Formula	Symmetry	Case	Theory	Remark	Result
cluster of 2 Mg atoms on a single layer of 1T-PtSe$_2$	-	non-reacted adsorption configuration	DFT (PBEsol)	the same calculation in r2SCAN+rVV10 missed its lab check	energy of the heaped or upright form relative to the flat-lying form 0.54 eV
gas-phase dissociative ionization e⁻ + Pt(CO)3(PMe3) → Pt(CO)3 + PMe3⁺ + 2 e⁻	-	-	ωB97M-V//ωB97X-D3(BJ)	not checked against measurements	E$_{th}$ (thermochemical, 0 K) 8.99 eV
amorphous In-Ga mixed oxide with a molar In-to-Ga ratio of 1:1	-	In atom (neighbours O at 2.07, 2.10, 2.12, 2.30 and 2.32 Å; nearest metal In at 3.18 Å; 1.93 Å from the defect) at an O vacancy (charge +2; the missing O was bonded to 2 In and 1 Ga; nearest metals In at 1.9 Å, In at 2.3 Å, Ga at 2.6 Å, Ga at 3.1 Å and In at 3.2 Å)	r2SCAN ΔSCF	not checked against measurements; a learned potential made the glass; without the cell's charged background, about 0.2 eV higher per unit of positive charge	In 3d chemical shift in binding energy, referenced to the average of all In sites in the defect-free film 0.40 eV
hydroxylated bixbyite In2O3(111), with 3.4 bridging OH per nm²	-	C atom (in C5H5Mg; bonded to H, 2 C and Mg; one of 5 alike) of the adsorbed product of the step O-H* + MgCp2 → O-Mg(C5H5)* + CpH, coverage 0.56 per nm²	HSE06 ΔSCF on r2SCAN+rVV10 geometries	its lab check passed, but had no case like this; the product may have lower forms	E$_B$(C 1s) (adsorbate-free surface E$_{vac}$ = 0, calibrated to one experimental line) 288.58 eV
BiSbTe$_3$	P2/m, no. 10	Co at the Bi position (Co$_{Bi}$), ordered alloy	DD-RSH-CAM	this charge state isn't settled	nearest-neighbour Co–Te distance, charge state -1 2.84 angstrom; distance of the Co atom from the lattice site, charge -1 0.08 angstrom
dissociation of adsorbed N$_2$O into adsorbed N$_2$ and O on PF$_3$-precovered Rh(111) (3.0 PF$_3$ per nm²)	-	slab cell with a surface area of 1.01 nm²	rev-vdW-DF2	not checked against measurements	reaction energy E$_{rxn}$, non-interacting separate adsorbates -2.57 eV
C dangling bond (backed by three Si, a C adatom over a second-layer C) with added H near the interface of nitrided SiO2 on the polar faces of 4H-SiC	-	0.4 Å inside the nitrided a-SiO$_2$ layer from interface 1, the (0001) Si face of 4H-SiC	HSE06 hybrid DFT	one site in one model; a lower structure may be missing; the defect moves or rebonds away from this site; this method missed its lab check	energy required to remove the H atom to a free neutral atom at fixed defect charge +1 2.30 eV
vitreous GeO$_2$	-	reaction Ge-O + NH3 → Ge-NH2 + H-O of one molecule with one Ge-O bond, single bond chosen as typical (1.76 Å), attacked Ge with O neighbours at 1.74/1.75/1.76/1.77 Å, leaving O linked to 2 Ge at 126° to the bond	PBE0-D3(BJ) on r2SCAN+rVV10 geometries	barely checked against measurements; a learned potential made the glass; other bonds change too; probably about 0.2 eV too low, to judge by coupled cluster on molecules; the highest of 2 saddles; the attacked bond doesn't fully break; a higher saddle may lie on the way	barrier height ΔE‡ relative to the infinitely separated molecule and glass 0.93 eV
hydroxylated m-HfO$_2$ (001) with bridging OH at 7.6 per nm²	-	recoil ejection of O from the surface, oxygen at a depth of 0.78 Å from the slab's highest atom, attached through 2 O–Hf bonds, recoiling perpendicularly outward, 0 K, 1.06 nm² cell	RPBE on r2SCAN geometries	not checked against measurements	vertical dissociation energy for removing a neutral oxygen atom at fixed geometry 9.03 eV
amorphous indium gallium zinc oxide with an atomic ratio of In:Ga:Zn = 10:1:1	-	Zn atom (bonded to 4 O and 1 H; to 4 O without the defect; 1.87 Å from the defect) at an O vacancy holding two H (charge +2; as one H on metal and a hydroxyl; the missing O was bonded to 2 Ga and 1 Zn; nearest metals Ga at 1.8 Å, Zn at 1.9 Å, Ga at 2.8 Å, Ga at 3.2 Å and In at 3.5 Å)	r2SCAN meta-GGA	not checked against measurements; a learned potential made the glass; without the cell's charged background, about 0.2 eV higher per unit of positive charge; with the core hole its sign may differ	initial-state Zn 1s core-level binding energy shift relative to the Zn average in the defect-free film 0.68 eV; defect-induced initial-state shift in the Zn 1s binding energy of the same atom 0.62 eV
zinc-blende InP	F$\bar{4}$3m, no. 216	Hf diffusing interstitially, path: the lowest for long-range travel, charge +2	DFT (PBEsol)	the same calculation in r2SCAN missed its lab check	pressure derivative of the migration barrier, dE_m/dP -6.5 Å3; strain derivative of the migration barrier for biaxial strain in the (001) plane (tensile positive), minimum over orientations 24 meV/%; dE_m/dε for in-plane biaxial strain, (001) plane (ε > 0 in tension, max. over orientations) 24 meV/%; lower limit over orientations of the slope of hopping barrier versus tensile strain, uniaxial loading along [110] -16 meV/%; highest change in migration barrier per unit tensile strain over all orientations, uniaxial stress along [110] 40 meV/%
amorphous In-Zn mixed oxide with a molar In-to-Zn ratio of 2:1	-	Zn atom (bonded to 4 O at 1.98 to 2.12 Å), non-defective cell, melt-quench realization 6	r2SCAN with semicore states	such values missed their lab check; a learned potential made the glass	nuclear quadrupole coupling constant C_Q of ⁶⁷Zn -18.7 MHz
β-Si$_3$N$_4$(0001) functionalized with NH$_2$ at 6.0/nm² and NH at 6.0/nm²	-	band of the rock of CH3 bonded to Si (mixed with the antisymmetric Si-C stretch of CH3 bonded to Si; the 3rd highest in wavenumber of 3 such; one mode per cell) at the reacting site after the step N-H* + SiMe3Cl → N-SiMe2Cl* + CH4, 1.5 nm² per periodic cell	r2SCAN+rVV10	such values missed their lab check in r2SCAN+rVV10; the product may have lower forms	harmonic vibrational frequency 691 1/cm; harmonic frequency with H replaced by D 544 1/cm
gaseous GeMe2(CF3)	-	name: dimethyl(trifluoromethyl)germanium	binary-encounter-Bethe (BEB) theory on G0W0 levels//ωB97X-D3(BJ)	not checked against measurements	total electron-impact ionization cross section at 70 eV 14.2 Å²; total electron-impact ionization cross section at 100 eV 14.3 Å²; total electron-impact ionization cross section at 200 eV 11.9 Å²; total electron-impact ionization cross section at 500 eV 7.34 Å²; total electron-impact ionization cross section at 1000 eV 4.54 Å²
gaseous SeCl(NH2)	-	name: amidochloroselenium	binary-encounter-Bethe (BEB) theory on G0W0 levels//ωB97X-D3(BJ)	not checked against measurements	E(σ$_{max}$) for electron-impact ionization 66 eV
wurtzite AlN	P6$_3$mc, no. 186	Ca–Si complex (Ca$_{Al}$–Si$_{Al}$), charge +1, spin 1/2, about C1 symmetry, nucleus: Ca with 5 N at 2.17 to 2.88 Å, part of the defect, 2.22 Å from the atom with the most spin	HSE06 hybrid DFT	the isotropic part lacks core polarization	smallest-magnitude principal value of the ⁴³Ca hyperfine tensor -9.39 MHz; ⁴³Ca hyperfine tensor eigenvalue of intermediate absolute value -9.57 MHz; ⁴³Ca hyperfine tensor eigenvalue of largest absolute value -33.9 MHz
amorphous Si$_2$N$_2$O surface bearing 1.7 NH$_2$ groups, 3.4 OH groups and 3.4 NH groups per square nanometer	-	etch step (*N)(*O)2Si(NH2) + HF(g) → (*O)2SiF(NH2) + *NH (HF breaking the Si-N back bond, with a neighbouring group of the surface as the proton's relay), at the silicon atom that originally has 1.63 and 1.64 Å Si-O bonds and 1.71 and 1.72 Å Si-N bonds, losing the 1.72 Å bond, 1.18 nm² per cell	rev-vdW-DF2//r2SCAN+rVV10	not checked against measurements; one patch of a glass that a learned potential made; one site of one small amorphous model; the surface is metastable, as it has a lower form	ΔE$_{ads}$ prior to reaction (< 0 when bound) -0.94 eV; E(product) − E(separated reactants) at the best site found -0.53 eV
GaP (110) surface, no adsorbates	-	etch step HCl(g) → Cl (on 1 Ga) + H (on 1 P) (HCl splitting its H-Cl bond, starting over Ga and P), 1.25 nm² slab cell	HSE06-D3(BJ)//r2SCAN+rVV10	not checked against measurements	ΔE$_{ads}$ before reaction (negative if bound) -0.39 eV; reaction energy relative to the separated reactants -1.42 eV; relative energy of the most energetically favourable product found for the same dissociation (separated reactants taken as zero, bonding possibly unlike that in the equation) -1.63 eV
ordered Hf$_{0.5}$Zr$_{0.5}$O$_2$	Pc, no. 7	Mn at the Hf position (Mn$_{Hf}$), polar orthorhombic phase, Hf and Zr in alternate (001) planes, charge -1, spin 2, about C1 symmetry, nucleus: Zr with 7 O at 2.04 to 2.25 Å, 3.37 Å from the atom with the most spin	HSE06 hybrid DFT	-	atomic spin population (Voronoi partitioning) 0.002 electrons; PAW-sphere s spin population of the atom 0.001 electrons; d-projected spin magnetization within the atom's PAW sphere 0.001 electrons
Si dangling bond (backed by three Si) with added F near the interface of HfO2/SiO2 on Si(001)	-	top interface SiO$_2$/Si(001), no. 1, 0.6 Å on the Si side	HISS	one site in one model; the site was built around H, so may be tight; a lower structure may be missing; not checked against measurements	passivation energy relative to F$_2$ molecules (negative if exothermic) with the Fermi level at Si midgap -5.11 eV; HF passivation energy E$_{pass}$ with 1/2 H$_2$ evolved (E$_F$ = E$_v$ + E$_g$/2 of Si, exothermic if negative) -2.07 eV
alpha-GaN	-	interstitial Pt (Pt$_{i}$), +3 charge state, S = 1/2, symmetry close to C1	r2SCAN on HSE06 geometries	this charge is never the stable one	total gallium spin population 0.04 electrons; total nitrogen spin population 0.51 electrons; total platinum spin population 0.45 electrons
reaction HF* → F* + H* on Ru/Si-terminated CsCl-type RuSi(110) precovered with 10.3 F per nm²	-	slab cell with a surface area of 0.97 nm²	rev-vdW-DF2	the layer has a lower arrangement that the search missed; the barrier may be too high, as the path starts above the reactants' lowest state; the surface itself rearranges; counts from the reactant's rearranged layer; the top may be too high, as its layer is in a higher form than the reactant's; the search may have missed a lower arrangement of the layer; may include a further rebuilding of the surface; the layer is metastable; a lower path, on which other bonds change too, may exist	d$_{TS}$(F-H), breaking bond 1.34 angstrom; imaginary frequency of the transition state (magnitude, rigid slab) 1025 1/cm; Q$_{ads}$^TS (Bader, net) -0.34 e; ZPE correction to the forward barrier -0.16 eV
MoP	P$\bar{6}$m2, no. 187	Zr diffusion by exchange with a vacancy, substituting for Mo, as a complex with a vacant Mo site	PBEsol on r2SCAN geometries	the same calculation in r2SCAN missed its lab check; a structure wasn't relaxed in its final electronic state	extrinsic diffusion activation energy (fixed vacancy concentration) 4.11 eV
calcium and titanium co-doped GaN, hexagonal BN-like polymorph with planarity enforced, 16.7% and 16.7% of cation sites respectively	-	film constrained in plane to the (0001) net of the wurtzite phase, equibiaxial strain 0%, alloy modeled by one Ga$_{32}$Ca$_8$Ti$_8$N$_{48}$ SQS	r2SCAN+rVV10	-	ECN(Ga) 3.2; d$_{mean}$(Ga), bond length 1.877 angstrom; ECN(Ca) 4.3; d$_{mean}$(Ca), bond length 2.220 angstrom; ECN(Ti) 3.7; d$_{mean}$(Ti), bond length 1.909 angstrom
clean Al(111) surface	-	surface Al atom (bonded to 9 Al, and to O of the adsorbate; 0.1 Å above the adsorbate-free surface's top heavy atom; one of 2 alike) beside reacted CO2 (split into O (on Al) and CO (on Al)), areal coverage of 0.91 per square nanometer	r2SCAN+rVV10	other products may be lower	minimum Al–Al bond length 2.76 angstrom; length of the longest aluminum–aluminum bond 2.95 angstrom; Al–O bond length to the adsorbate 1.83 angstrom
diamond cubic Si	Fd$\bar{3}$m, no. 227	interstitial Cu (Cu$_{i}$), uncharged, spin magnetic moment 1 μ$_B$	PBEsol (partly with r2SCAN force constants) + T-matrix and Boltzmann transport	the same calculation in r2SCAN missed its lab check; leaves out scattering by the defect's spin or reorientation; sensitive to a small gap between the defect's levels	number density of defects degrading the 300 K lattice thermal conductivity by 10% 3.2e+18 cm^-3; number density of defects degrading the 300 K lattice thermal conductivity by 50% 9.6e+19 cm^-3
second intermediate in the aqueous cleavage of the Si-N bond of Si(OSiH3)2(NH2)-NHSiH3 (a cluster model of silicon oxynitride) by water (helped by NH3)	-	3 further explicit waters, etchant at 1 mol/L, associative path; at this point: adduct	B3LYP-D4/C-PCM	-	length of the Si–N bond to the leaving group 1.732 angstrom
the gas-phase ligand exchange PtH(CH3)(cod) + SiH4 → PtH2(cod) + SiH3CH3	-	cod: 1,5-cyclooctadiene	PBE0-D3(BJ)//ωB97X-D3(BJ)	not checked against measurements	enthalpy change of the reaction at 298 K -41.6 kJ/mol
(0001) slab of GaN in the wurtzite structure between the SrO faces of shorted SrNbO$_3$(001) electrodes	-	film thickness 8 cation planes, cubic perovskite SrNbO$_3$ electrodes strained to the film, sharp interfaces, single domain	RPBE on r2SCAN+rVV10 geometries	not checked against measurements; an electrode reconstructed; carriers spilled into the film in r2SCAN+rVV10, so barriers and fields reflect a pinned band edge, not the interface	out-of-plane electric field E$_z$ inside the film (negative if antiparallel to P) -14.5 MV/cm
a single P adatom on bare MgO(100)	-	-	r2SCAN+rVV10	not checked against measurements	adsorption energy relative to the free atom (negative = bound) -1.298 eV
the reaction Ir(CH2CHCHCH2)(Cp)* + O* → Ir(Cp)* + CH2CHCHCH2O* on Ir(211) precovered with 7.7 O per nm²	-	1.82 nm² cell	rev-vdW-DF2	this method missed its lab check on clean surfaces' barriers; the barrier may be too high, as the path starts above the reactants' lowest state; the barrier may be too low, as DFT didn't follow the whole path; DFT didn't follow the whole path	E$_{act}$ vs. separately adsorbed reactants 1.85 eV
cyclo[CH(SiI)CHCHCHCH]* → cyclo[CH(Si)CHCHCHCH]* + I* on Co/Si-terminated CoSi$_2$(110)	-	-	harmonic transition-state theory on optB88-vdW//rev-vdW-DF2	the same calculation in rev-vdW-DF2 missed its lab check on barriers	log10 of the forward rate constant in s⁻¹ at 200 °C 12.5; log10 of the forward rate constant in s⁻¹ at 300 °C 12.8; log10 of the forward rate constant in s⁻¹ at 400 °C 13.1; log10 of the backward rate constant in site⁻¹ s⁻¹ at 300 °C and unit coverages 8.8